DFT results

La2Ga3Si (P-6m2) / r2SCAN meta-GGA / ħω_p (intraband, unscreened) 3.83 eV / smallest principal Drude plasma energy ħω_p 3.11 eV / lowest bulk plasmon energy 13.23 eV / total solar absorptance of an opaque surface 49 % / visible light transmittance of a 10 nm film 25 % / hyperbolic bandwidth 0.00 eV
Ru4CuGa5 (P4/mmm) / r2SCAN meta-GGA / reflectance at 450 nm 44 % / reflectance at 550 nm 41 % / reflectance at 633 nm 41 % / reflectance at 650 nm 41 %
FeIn3Ti2O10 (P2_1) / r²SCAN+U / valence-band separation Ev1 − Ev2 within the VBM spin channel 0.00 eV
PaHCl6 (P-1) / r²SCAN+rVV10 / convex hull distance ΔE_hull 29 meV atom⁻¹ / cohesive energy 3.88 eV per atom / density 3.51 g/cc / SOC-corrected formation energy -1.758 eV per atom
Na2SrCoO4 (I-4) / r²SCAN+U / largest local spin moment inside an integration sphere 2.13 μ_B
KInTe2 (I4/mcm) / r²SCAN+rVV10 / principal EFG component Vzz at the K site 1.23 ×10²¹ V/m² / K quadrupolar asymmetry parameter ηQ 0.00 / magnitude of CQ(K) 1.80 MHz / frequency of the uppermost K NQR line 0.899 MHz / principal EFG component Vzz at the In site -2.47 ×10²¹ V/m² / In quadrupolar asymmetry parameter ηQ 0.00
Y5Ir2Au (I4/mcm) / r2SCAN meta-GGA / V/N 24 A^3/atom
Sc2AgAl (Fm-3m) / r2SCAN meta-GGA / average Bader volume per Sc atom 12.4 Å3 / average Bader volume per Ag atom 27.1 Å3 / average Bader volume per Al atom 27.9 Å3
La4Co3C5 (C2/m) / r2SCAN meta-GGA / ΔEf -0.2 eV per atom
Al4TiO8 (C2/m) / r2SCAN meta-GGA / elastic constant C11 241 GPa / elastic constant C12 135 GPa / elastic constant C13 120 GPa / elastic constant C22 436 GPa / elastic constant C23 91.5 GPa / elastic constant C33 372 GPa
AgHg2InS4 (I-42m) / HSE06 hybrid DFT / calculated direct gap Eg^dir 0.88 eV / calculated SOC-corrected band gap 0.87 eV / calculated min. direct gap (incl. SOC) 0.87 eV
CsKCdH4 (Cmcm) / r2SCAN meta-GGA / effective electron mass in the c direction 0.43 m₀ / electron effective mass me* along the b direction 0.53 m₀ / conduction-band effective mass along a 1.1 m₀